Q: What does r2SCAN give for Sr2Mg2Ga (C2/c)?
A: The elastic constant (C44) is 20.8 GPa, the elastic constant (C55) is 23.3 GPa, the elastic constant (C66) is 14.1 GPa, the elastic constant (C15) is -7.1 GPa, the elastic constant (C25) is 4.2 GPa and the elastic constant (C35) is -1.8 GPa.

Q: What does r2SCAN give for Ti6Nb2V (C2/m)?
A: The electrons per atom (filled shells, Ti 3d) is 2.9, the band centre from the Fermi level (filled shells, Ti 3d) is -1.18 eV, the electrons per atom (filled shells, Nb 4d) is 4.5, the band centre from the Fermi level (filled shells, Nb 4d) is -1.59 eV, the electrons per atom (filled shells, V 3d) is 3.9 and the band centre from the Fermi level (filled shells, V 3d) is -1.38 eV.

Q: What does r2SCAN give for Ba2Pd3 (Cmce)?
A: The mean Bader basin volume (Ba) is 26.5 Å³ and the mean Bader basin volume (Pd) is 24.8 Å³.

Task: estimate the r2SCAN result for SrAgGa (P63/mmc).
Answer: field gradient Vzz (Sr) -1.76 ×10²¹ V/m², field gradient's asymmetry (Sr) 0.00, quadrupole coupling size (Sr) 13.0 MHz, highest NQR line (Sr) 2.17 MHz, field gradient Vzz (Ag) 11.3 ×10²¹ V/m² and field gradient's asymmetry (Ag) 0.00

Task: estimate the HSE06 result for BaPt2SbAs (P2_1/m).
Answer: calculated band gap with spin-orbit coupling 0.00 eV

Task: estimate the r2SCAN result for Au2F5 (C2/c).
Answer: net magnetic moment 0.00 μB per atom

Q: What does r2SCAN give for Nd6IrO12 (R-3) (remark: 4f levels left out)?
A: The calculated least direct gap is 1.10 eV and the calculated band gap with spin-orbit coupling is 0.92 eV.

Q: What does r2SCAN+rVV10 shifted to the HSE06 gap give for ordered Ga0.5Al0.5Sb (P-4m2)?
A: The refractive index at long wavelengths is 3.40, the electronic permittivity is 11.5, the refractive index at 589 nm is 4.21, the birefringence at long wavelengths is 0.003, the birefringence at 589 nm is 0.034 and the onset of direct absorption at 1 per μm is 1.32 eV.

Task: estimate the r2SCAN result for FeMoO4F (C2/c).
Answer: Neel temperature 95 K, mean field temperature 340 K, Curie Weiss temperature -353 K, magnon bandwidth 39 meV and fastest magnon speed 22 km/s

Q: What does r2SCAN+rVV10 give for AgCoTe2 (R-3m)?
A: The nearest neighbours (Co–Te) is 2.54 Å and the nearest neighbours (Ag–Te) is 2.66 Å.

Q: What does r2SCAN+rVV10 give for C21H12ClN3O (P-1)?
A: The electron mass (at 7° from a) is 12 m_e and the electron mass (at 21° from the normal to the ac plane) is 43 m_e.

Task: estimate the r2SCAN+U shifted to the HSE06 gap result for Sr2Ni(SeO3)3 (P-1).
Answer: onset of direct absorption at 1 per μm 4.99 eV, calculated onset above band gap 0.33 eV, onset of direct absorption at 10 per μm 5.79 eV, direct absorption at 589 nm 0.00 per μm and efficiency of an ideal solar cell 0.5 μm thick by direct absorption 0.0 %

Task: estimate the r2SCAN result for Ca5LaTl6 (Cmmm).
Answer: mean Bader basin volume (Ca) 15.7 Å³, mean Bader basin volume (La) 26.1 Å³ and mean Bader basin volume (Tl) 40.9 Å³

Task: estimate the r2SCAN result for K2NiF4-type Ba2ZrO4.
Answer: quadrupole coupling size (Zr) 6.27 MHz and highest NQR line (Zr) 1.88 MHz

Q: What does r2SCAN+rVV10 give for C27H29NO6S (P1)?
A: The formation energy is -0.18 eV per atom.

Q: What does r2SCAN give for Ba2In2Sn2As (C2/m)?
A: The elastic constant (C44) is 16.8 GPa, the elastic constant (C55) is 17.7 GPa, the elastic constant (C66) is 6.6 GPa, the elastic constant (C15) is 17.5 GPa, the elastic constant (C25) is -1.9 GPa and the elastic constant (C35) is 0.2 GPa.

Q: What does r2SCAN+rVV10 give for Zr5Te8 (C2/m)?
A: The states at the Fermi level per eV per atom of its element (Zr 4d) is 0.93, the states at the Fermi level per eV per atom of its element (Te 5s) is 0.005 and the states at the Fermi level per eV per atom of its element (Te 5p) is 0.095.

Q: What does r2SCAN give for DyNi2Si2 (I4/mmm)?
A: The width of hyperbolic range is 0.00 eV and the mean interband ε2 from 800 to 2500 nm is 28.

Q: What does r2SCAN give for In5Se (C2/m)?
A: The resistivity times mean free path along worst axis is 23.0 ×10⁻¹⁶ Ω m².

Task: estimate the r2SCAN+U result for Ba2LuUO6 (Fm-3m).
Answer: mean Bader charge (Ba) 1.59 e, mean Bader charge (Lu) 2.18 e, mean Bader charge (U) 2.76 e and mean Bader charge (O) -1.35 e

Q: What does r2SCAN+U give for LuCr4Am3O12 (Pm)?
A: The electron density of states mass is 8.1 m_e, the effective density of conduction states at 300 K is 5.7e+20 per cm³, the distance to the next conduction band of its spin is 0.04 eV, the hole mass is 9.0 m_e, the hole density of states mass is 7.2 m_e and the effective density of valence states at 300 K is 4.9e+20 per cm³.

Task: estimate the r2SCAN result for FeGa2Se2S2 (C2).
Answer: volume 22.8 Å³ per atom

Task: estimate the r2SCAN result for C15 ErAl2.
Answer: bulk modulus 89 GPa

Task: estimate the GW (G0W0@r2SCAN) result for Ag3NSeO3 (R3c).
Answer: calculated band gap 2.10 eV